First-principles data

compound & symmetry & case & theory & result & experiment \\
\hline
cubic Al1 Co1 Mn2(210) surface & F$\bar{4}$3m & - & r²SCAN & work function 4.19 eV & - \\
orthorhombic Al1 La2 N5 W1 & P2$_1$2$_1$2$_1$ & - & r²SCAN & calculated least direct gap 2.87 eV & - \\
monoclinic Ca2 Mn1 O6 Os1 & P2$_1$/c & - & r²SCAN+U & volume 11.4 Å³ per atom & - \\
orthorhombic Mn1 Mo1 Sb2 & Pnnm & - & r²SCAN+rVV10 & formation energy -0.07 eV per atom & - \\
orthorhombic Co1 Mn1(001) surface & Imma & - & r²SCAN & work function 4.24 eV & - \\
rhombohedral Al1 Co6 Ta6 & R$\bar{3}$m & - & r²SCAN & bulk modulus 197 GPa & - \\
monoclinic C1 K1 N1 & C2/m & - & an optimally tuned hybrid & calculated band gap 5.56 eV & - \\
cubic Co5 Ni3 & Pm$\bar{3}$m & - & r²SCAN & net magnetic moment 1.43 μB per atom & - \\
triclinic Fe4 O12 Ti3 & P1 & - & r²SCAN+U & calculated least direct gap 1.96 eV & - \\
monoclinic Fe3 La1 O6 & C2 & - & HSE & calculated band gap 3.15 eV & - \\
monoclinic O5 Se1 Sr2 & C2/m & treated as non-magnetic & r²SCAN & density 5.41 g/cm³; cohesive energy 4.57 eV/atom & - \\
BaBiSnF7 & Pca21 & - & r²SCAN & density 5.97 g/cm³; energy above competing phases 12 meV/atom; cohesive energy 4.41 eV/atom & - \\
monoclinic Cu3 Mn2 O6 Sb1 & C2/m & start: HSE06 & G0W0@HSE06 & band gap by G0W0 from HSE06 2.66 eV; least direct gap within one spin by G0W0 from HSE06 2.68 eV; splitting of the conduction edge between the spins by G0W0 from HSE06 0.00 eV; splitting of the valence edge between the spins by G0W0 from HSE06 0.00 eV & - \\
Li3AlN2 & Ia-3 & - & HSE & calculated least direct gap 4.15 eV & band gap 4.4 eV (direct) \\
Ca3AsN & Pm-3m & - & r²SCAN+rVV10 & density 3.30 g/cm³; energy above competing phases 6 meV/atom; cohesive energy 4.22 eV/atom & - \\
tetragonal In1 N5 W2 & P4$_2$/mnm & - & r²SCAN & volume 14.7 Å³ per atom & - \\